Calculated properties

the reaction MoO2(acac)2* → MoO2(acac)* + acac* on Mo(110) precovered with 4.6 H per nm², 1.75 nm² cell, acac: acetylacetonate by rev-vdW-DF2 (remark: this method missed its lab check on clean surfaces' barriers; an adsorbed state may be short-lived; the barrier may be too high, as the path starts above the reactants' lowest state; only an estimate, as no saddle converged; further bonds break past the saddle) → intrinsic activation energy of the surface step, from the adsorbed reactant 1.05 eV
SiH3Cl* → SiH3* + Cl* step on IrSi(011) with Si termination, axes b < a < c, and 19.1 Ir per nm² preadsorbed, 1.57 nm² cell by rev-vdW-DF2 (remark: this method missed its lab check on clean surfaces' barriers; it may split as it lands; the path may rise further; only an estimate, as no saddle converged; a reactant or product has no intact minimum; further bonds break past the saddle) → intrinsic activation energy of the surface step, from the adsorbed reactant 0.19 eV
reaction Rh(acac)3* → Rh(CH3C(O)CHC(CH2)O)(acac)2* + H* on Rh(111) precovered with 3.2 C2H5 per nm², 1.57 nm² cell, acac: acetylacetonate by rev-vdW-DF2 (remark: this method missed its lab check on clean surfaces' barriers) → intrinsic activation energy of the surface step, from the adsorbed reactant 0.51 eV, transition-state energy relative to that on the clean surface, both referenced to the gas phase 0.91 eV
reaction Ir(acac)3* → Ir(CH3C(O)CC(CH3)O)(acac)2* + H* on Ir(111) predosed with 23.0 B per nm², 1.61 nm² cell, acac: acetylacetonate by RPBE//rev-vdW-DF2 (remark: the layer has a lower arrangement that the search missed; the barrier may be too high, as the path starts above the reactants' lowest state; the search may have missed a lower arrangement of the layer) → intrinsic activation energy of the surface step, from the adsorbed reactant 2.55 eV, apparent activation energy relative to the gas-phase reactant 2.32 eV, transition-state energy relative to that on the clean surface, both referenced to the gas phase 0.24 eV
reaction HI* → H* + I* on Ru(0001) precovered with 1.9 chd per nm², 1.59 nm² cell, chd: 1,3-cyclohexadiene by optB88-vdW//rev-vdW-DF2 (remark: the same calculation in rev-vdW-DF2 missed its lab check on clean surfaces' barriers; the saddle is mainly another motion than the bond's breaking; the top lies below the separated reactants or products) → intrinsic activation energy of the surface step, from the adsorbed reactant -0.10 eV, E_TS − E(separately adsorbed products) 2.24 eV
Si3H8* → SiH3SiH2SiH2* + H* on CoSi2(111), Si-terminated, 1.3 iPr-amd nm⁻² precoverage, 1.49 nm² cell, iPr-amd: N,N'-diisopropylacetamidinate by optB88-vdW//rev-vdW-DF2 (remark: the same calculation in rev-vdW-DF2 missed its lab check on clean surfaces' barriers) → intrinsic activation energy of the surface step, from the adsorbed reactant 0.69 eV, E_TS − E(separately adsorbed products) 1.43 eV, apparent activation energy relative to the gas-phase reactant 0.13 eV
dissociation of adsorbed CH2CCHCO into adsorbed CHCCHCO and H on the Al/Ru-terminated RuAl(110) surface by optB88-vdW//rev-vdW-DF2 (remark: the same calculation in rev-vdW-DF2 missed its lab check) → intrinsic activation energy of the surface step, from the adsorbed reactant 0.12 eV
HI(ads) → H(ads) + I(ads) on Co/Si-terminated CoSi(100) with a preadsorbed I coverage of 6.0 nm⁻², 1.17 nm² cell by optB88-vdW//rev-vdW-DF2 (remark: the same calculation in rev-vdW-DF2 missed its lab check on clean surfaces' barriers) → intrinsic activation energy of the surface step, from the adsorbed reactant 0.73 eV, E_TS − E(separately adsorbed products) 0.75 eV, apparent activation energy relative to the gas-phase reactant 0.38 eV
reaction Cu(Cp)* → Cu* + (Cp)* on Al/Cu-terminated η2-CuAl(001) (axes b < c < a) by rev-vdW-DF2 (remark: this method missed its lab check) → intrinsic activation energy of the surface step, from the adsorbed reactant 0.45 eV
the reaction Al(N(CH3)3)* → Al* + N(CH3)3* on Al/Cu-terminated θ-CuAl2(101) by optB88-vdW//rev-vdW-DF2 (remark: the same calculation in rev-vdW-DF2 missed its lab check) → intrinsic activation energy of the surface step, from the adsorbed reactant 0.67 eV
SiCl2N(CH3)2(ads) → N(CH3)2(ads) + SiCl2(ads) on Mo/Si-terminated t-MoSi2(110) by r2SCAN+rVV10//rev-vdW-DF2 (remark: the same calculation in rev-vdW-DF2 missed its lab check) → intrinsic activation energy of the surface step, from the adsorbed reactant 1.12 eV
the reaction Ti(CH3)2Cp2* → Ti(CH2)(CH3)Cp2* + H* on Si-terminated C54-TiSi2(111) precovered with 5.5 I per nm², 1.82 nm² cell by optB88-vdW//rev-vdW-DF2 (remark: the same calculation in rev-vdW-DF2 missed its lab check on clean surfaces' barriers; the surface itself rearranges; the layer rearranges into a higher form than its reference, and a lower one may exist) → intrinsic activation energy of the surface step, from the adsorbed reactant 1.50 eV
*CH2CHNCH → *CHCHNCH + *H on NiAl(100) (Al-terminated) by optB88-vdW//rev-vdW-DF2 (remark: the same calculation in rev-vdW-DF2 missed its lab check) → intrinsic activation energy of the surface step, from the adsorbed reactant 0.75 eV
NH* dissociation to H* + N* on Al-terminated ZrAl3(110) (D0₂₃ structure) by rev-vdW-DF2 (remark: this method missed its lab check) → intrinsic activation energy of the surface step, from the adsorbed reactant 1.40 eV
reaction Ni(dmap)2* → Ni(dmap)* + dmap* on Ni/Si-terminated NiSi(111) precovered with 10.4 O per nm², 1.54 nm² cell, dmap: 1-dimethylamino-2-propoxide by optB88-vdW//rev-vdW-DF2 (remark: the same calculation in rev-vdW-DF2 missed its lab check on clean surfaces' barriers; the surface itself rearranges; the layer rearranges into a lower form than its reference; an adsorbed state may be short-lived; the layer has a lower arrangement that the search missed; the barrier may be far too high, as the path may not begin at the reactant's lowest pose; counts from the reactant's rearranged layer; the top may be too high, as its layer is in a higher form than the reactant's; may include a further rebuilding of the surface; a lower path may have been missed) → intrinsic activation energy of the surface step, from the adsorbed reactant 1.56 eV